Calculated properties

| Crystal | Space group | Case | Theory | Remark | Result |
|---|---|---|---|---|---|
| CH$_3$N(CH$_2$)CH$_2$O(ads) → CH$_3$N(CH$_2$)CH$_2$(ads) + O(ads) on the Cu(111) surface | - | - | rev-vdW-DF2 | not checked against measurements | Δ$_r$E for separately adsorbed species 0.57 eV |
| polar orthorhombic (Pca21) ZrO2 with Ta on 6.25% of the cation sites and N on 3.12% of the anion sites | - | stress-free, one quasi-random Zr30Ta2O62N2 cell | r2SCAN+rVV10 | - | effective coordination number of nitrogen 3.5; mean bond length around N 2.107 Å |
| CH$_3$NH$_2$* → CH$_3$* + NH$_2$* on Ru(0001) | - | - | harmonic transition-state theory on optB88-vdW//rev-vdW-DF2 | the same calculation in rev-vdW-DF2 missed its lab check on barriers | 200 °C forward rate constant, log10(k/s⁻¹) -6.8; 300 °C forward rate constant, log10(k/s⁻¹) -3.2; 400 °C forward rate constant, log10(k/s⁻¹) -0.7; log10 of the reverse reaction rate per site in s⁻¹ at unit coverages and 300 °C -6.8; log₁₀ of the surface reaction probability per collision from the gas phase at 300 °C -8.4 |
| ZnGaInO$_4$ | #10 | N at an interstitial site (N$_{i}$), with its cations ordered, net spin 2 μB at charge +1 and 1 μB at charge 0, in a metastable form at charge +1 | DD-r2SCAN | one charge is never the lowest (negative U); such values missed their lab check | E$_{em}$ for electron capture at q = +1 (vertical, if radiative) 0.11 eV; vertical absorption energy for exciting an electron from the defect at charge 0 to the conduction band 3.01 eV; E$_{em}$^vert (h⁺ capture, initial q = 0) 1.07 eV; vertical optical ionization energy, hole to the valence band, initial charge state +1 3.97 eV |
| zircon-type HfSiO$_4$ | - | P–vacancy complex (PSi–VHf), charge -1, C1 symmetry, atom: the defect's O, with 1 O and 1 Si as neighbours | r2SCAN meta-GGA | further local modes may be missing | angle between the adjacent O–O and O–Si bonds 115 deg |
| Co6/Pt(111) | - | lowest form found, unreacted with the surface | RPBE | the same calculation in r2SCAN+rVV10 missed its lab check | cluster binding energy per atom vs. separated adatoms on the surface (positive = bound) 0.36 eV; ΔE for detaching one adatom to infinite separation on the surface 0.52 eV; ΔE per atom relative to bulk metal 0.57 eV; per-atom atomization energy of the supported cluster, to free atoms and the bare surface 3.78 eV; energy to split into supported clusters of 4 and 2 atoms 0.96 eV; energy to split into supported clusters of 3 and 3 atoms 0.72 eV |
| CH3N adsorbed on Co(0001) | - | - | optB88-vdW//rev-vdW-DF2 | the same calculation in rev-vdW-DF2 missed its lab check | formation energy E$_f$ with respect to gaseous CH$_4$, NH$_3$ and H$_2$ 0.31 eV |
| α-Al2O3 | R-3c | La on Al's site, charge +2, spin 1, about C1 symmetry, nucleus: O with 3 Al at 1.88 to 2.00 Å and 1 O at 2.12 Å, with the most spin, mean of 2 alike | PBEsol on HSE06 geometries | - | ¹⁷O A$_{iso}$ -15.8 MHz; anisotropic ¹⁷O hyperfine coupling constant b (A∥ = a + 2b) -33.0 MHz; ¹⁷O quadrupolar coupling constant C$_Q$ -5.93 MHz; N↑ − N↓ in the atom's Voronoi cell 0.411 electrons |
| a-InZnO (In:Zn = 1:1) | - | O atom (bonded to 2 In and 2 Zn at 1.93 to 2.24 Å), defect-free, quenched sample 4 | r2SCAN meta-GGA | such values missed their lab check; a learned potential made the glass | ¹⁷O C_Q -1.74 MHz; EFG tensor asymmetry 0.28 |
| single Mo adatom at a close-packed step on Mo(110) with 50% Ta in the edge row, at every other site | - | - | DFT (PBEsol) | the same calculation in r2SCAN+rVV10 missed its lab check on metal adatoms; the added element's arrangement is assumed | adatom adsorption energy at the lower step edge, referenced to the isolated atom (negative if bound) -6.648 eV |
| a-InGaO (In:Ga = 1:1) | - | O atom (bonded to 3 In and 1 Ga; 3.80 Å from the defect) at interstitial H (charge +1; as a hydroxyl; nearest metals Ga at 2.4 Å, Ga at 2.5 Å, In at 2.5 Å, In at 2.6 Å and Ga at 3.1 Å) | LAK on r2SCAN geometries | such values missed their lab check; a learned potential made the glass | ¹⁷O C_Q -1.27 MHz |
| a vacancy of W in amorphous WSi2 | - | mean over sites | RPBE on r2SCAN geometries | not checked against measurements; a learned potential made the glass; sites were chosen for an easy hop of the host's atom | vacancy migration barrier via a neighboring W atom 2.24 eV |